First-principles data

1. InGaZnO4 with an amorphous structure, O atom (bonded to 2 In, 1 Ga and 1 Zn; 3.78 Å from the defect) at interstitial H (charge +1; as a hydroxyl; nearest metals Zn at 2.2 Å, Ga at 2.4 Å, In at 2.7 Å, Ga at 2.8 Å and In at 2.9 Å): LAK on r2SCAN geometries (remark: such values missed their lab check; a learned potential made the glass) ¹⁷O quadrupole coupling constant (C_Q) -2.89 MHz